Calculated properties

Compound	Case	Theory	Remark	ΔE‡ from the separately adsorbed reactants [eV]
c-[C(CH2)CCCHCH(O)]* + O* → c-[C(CH)CCCHCH(O)]* + OH* on Ir(100)	-	r²SCAN+rVV10//rev-vdW-DF2	the same calculation in rev-vdW-DF2 missed its lab check	1.18
Hf(CH3)2(a) + H(a) → Hf(CH3)(a) + CH4(a) step on the Si termination of HfSi(210) (axis lengths b < c < a)	-	rev-vdW-DF2	this method missed its lab check; the saddle is only one stage's, and another may be higher; a lower minimum lies just before the saddle; DFT didn't follow the whole path	0.97
Rh(acac)3(a) + O(a) = Rh(acac)2(a) + CH3C(O)2CHC(CH3)O(a) on Rh(100)	acac: acetylacetonate	r²SCAN+rVV10//rev-vdW-DF2	the same calculation in rev-vdW-DF2 missed its lab check; the path may rise further; only an estimate, as no saddle converged	0.89
surface reaction SiBr* + H* → HBr* + Si* on the Si-terminated Mo5Si3(110) surface	-	rev-vdW-DF2	this method missed its lab check	1.87
the reaction MoCl5* + SiCl3* → MoCl4* + SiCl4* on Si-terminated hexagonal MoSi2(10-11)	-	rev-vdW-DF2	this method missed its lab check; the surface itself rearranges; further bonds break past the saddle	0.93
elementary step PtF6* + Si* → PtF5* + SiF* on Pt(111)	-	r²SCAN+rVV10//rev-vdW-DF2	the same calculation in rev-vdW-DF2 missed its lab check; the saddle is only one stage's, and another may be higher; a lower minimum lies just before the saddle; DFT didn't follow the whole path	0.02
reaction WOF4* + Si* → WOF3* + SiF* on Si-terminated tetragonal WSi2(112) precovered with 14.5 Si per nm²	surface cell area 1.24 nm²	optB88-vdW//rev-vdW-DF2	the same calculation in rev-vdW-DF2 missed its lab check on clean surfaces' barriers; an adsorbed state may be short-lived; the surface itself rearranges; the layer rearranges into a higher form than its reference, and a lower one may exist; the search may have missed a lower arrangement of the layer	1.05
AlH(CH3)2Cl* + NiCl* -> Al(CH3)2Cl* + NiHCl* on Al-terminated NiAl (100)	-	r²SCAN+rVV10//rev-vdW-DF2	the same calculation in rev-vdW-DF2 missed its lab check; a bond is so stretched that an adsorbate may be little more than its pieces; further bonds break past the saddle	0.81
Ru(CH3CH(CH2)CH3)Cl(CO)3* + H* → RuCl(CO)3* + CH3CH(CH3)CH3* on the Al/Ru-terminated RuAl(110) surface	-	RPBE//rev-vdW-DF2	a ligand is bound by another atom than usual; a much lower path may exist	1.56
reaction MoI4* + Al* → MoI3* + AlI* on Mo(110) precovered with 14.3 Al per nm²	surface cell area 1.12 nm²	r²SCAN+rVV10//rev-vdW-DF2	the same calculation in rev-vdW-DF2 missed its lab check on clean surfaces' barriers	0.75
the reaction HfCl* + H* → Hf* + HCl* on Hf/N-terminated HfN(100)	-	RPBE//rev-vdW-DF2	freeing the products takes more than this barrier; a lower minimum lies just before the saddle; only an estimate, as no saddle converged; a reactant or product has no intact minimum	3.12
reaction IrCl(CO)3* + Si* → Ir(CO)3* + SiCl* on Si-terminated IrSi(011) (axes b < a < c) precovered with 7.6 Si per nm²	surface cell area 1.57 nm²	rev-vdW-DF2	this method missed its lab check on clean surfaces' barriers; an adsorbed state may be short-lived; it may split as it lands; the path may rise further; only an estimate, as no saddle converged	0.78